amorphous SiO2 surface bearing 4.1 OH groups per nm², reaction O-H* + Mo(PhEt)2 → O-Mo(PhEt)(PhEt·H)* (Mo(PhEt)2 = bis(ethylbenzene)molybdenum) at a full inhibitor layer of trimethoxy(propyl)silane (bound by Si(nPr)(OMe)3 + H* → SiC5H13O2* + CH4O; 2.8 per nm²), less one molecule per cell,, 1.45 nm² cell, gas at 10 Pa | transition-state theory on rev-vdW-DF2//r2SCAN+rVV10 (remark: not checked against measurements; an unconfirmed saddle; one patch of a glass that a learned potential made; the slab has a lower form; with estimated vibrations) | Arrhenius activation energy at 250 °C, relative to the adsorbed state 1.73 eV | log10 of the first-order rate constant for reaction of the adsorbed species, in s⁻¹, at 250 °C -3.9 | log₁₀ of the forward reaction rate per surface site (s⁻¹) at 250 °C, back reaction ignored -11.4
amorphous Si3N4 film surface with NH2 and NH site densities of 4.3 and 4.3 nm⁻², respectively, reaction N-H* + Ru(EtCp)2 → N-Ru(EtCp)* + EtCpH (Ru(EtCp)2 = bis(ethylcyclopentadienyl)ruthenium) at a full inhibitor layer of benzoic acid (bound by PhCOOH + NH2* → C7H5O2* + NH3; 4.3 per nm²), less one molecule per cell,, 1.16 nm² cell, gas at 10 Pa | transition-state theory on r2SCAN+rVV10 (remark: not checked against measurements; from a constrained structure, not a true saddle; its edge-sharing tetrahedra may be unusually reactive; one patch of a glass that a learned potential made; the slab has a lower form; with estimated vibrations) | Arrhenius activation energy at 250 °C, relative to the adsorbed state 5.36 eV | log10 A (s⁻¹), reaction from the adsorbed state, 250 °C 12.9 | log10 of the first-order rate constant for reaction of the adsorbed species, in s⁻¹, at 250 °C -38.7 | log10 of the reaction probability at 250 °C -49.9